formula	symmetry	system	functional	remark	result	expt.
tungsten	Pm-3n	Li on a lattice site (LiW) (12-fold site), 1 out of 32	DFT-r2SCAN	doubtful	substitutional energy 2.13 eV	-
Zr4N3	P-1	Ti substituting for Zr (5-fold site), 1 in 16	DFT-HSE06	doubtful: it includes the strain energy of another functional's geometry	substitutional energy 0.40 eV	-
MnFe2Ni3	P4/mmm	(101) surface, 9.5 Å film	DFT-HSE06	-	calculated electronic band gap 0.00 eV	-
L12 MnNi3	-	-	DFT-PBEsol	-	DOS within ~0.4 eV of EF 1.137 states/eV per atom; spin polarisation of the electronic states near the Fermi level 18.82 %; largest single-site spin moment (m_max) 3.049 μB	ordered moment = 3.2 μB (for Mn, ordered alloy)
KHSe3	P-1	(100) surface, 18.9 Å film	DFT (LDA)	-	ionization potential (IP) 4.93 eV	-
vanadium selenide (V5Se4)	I4/m	Ru at the vanadium position (Ru_V) (12-fold site), 1 out of 15	HISS	doubtful: a missing or small moment may come from starting with too little spin, or none	DOS within ~0.4 eV of EF 0.379 states/eV per atom	-
indium gallium selenide (In3GaSe4)	-	nanosheet	SevenNet-l3i5+D3(BJ) (machine-learned potential)	-	enthalpy of formation -0.43 eV per atom	-
strontium cadmium oxide (Sr2CdO3)	Immm	neutral missing O atom (VO) (site 2 of 2), 30-atom supercell	r2SCANh	-	calculated max. energy gap near EF 2.122 eV; calculated gap between the highest occupied and lowest unoccupied levels 2.122 eV	-